{"compound": "K₂NaNpF₆", "space_group": "P2₁/c, No. 14", "method": "r2SCAN+U", "calculated minimum vertical gap between the valence and conduction bands [eV]": 2.07, "calculated energy gap including spin-orbit interaction [eV]": 1.72}